First-principles data

| formula | system | method | remark | energy of the transition state with respect to the separated reactants [eV] | transition-state energy relative to the adsorbed state [eV] |
|---|---|---|---|---|---|
| amorphous SiO2 with 4.1 OH per nm² | reaction O-[C5H15N2Si]* + Hf(NMe2)4 → O-Hf(NMe2)3* + [C5H15N2Si]NMe2 (Hf(NMe2)4 = tetrakis(dimethylamido)hafnium) at a full inhibitor layer of tris(dimethylamino)(methyl)silane (bound by SiMe(NMe2)3 + H* → SiC5H15N2* + C2H7N; 1.4 per nm²), 1.45 nm² cell | HSE06-D3(BJ)//r²SCAN+rVV10 | not checked against measurements; from a constrained structure, not a true saddle; one patch of a glass that a learned potential made; the slab has a lower form; the true top may be higher | 0.65 | 1.64 |